Task: estimate the r²SCAN result for Cr substituting for Zr in BaZrO3 (I4/mcm) (1 in 8) (remark: doubtful).
Answer: net spin moment of the cell 2 μB and largest spin moment on one atom 1.870 μB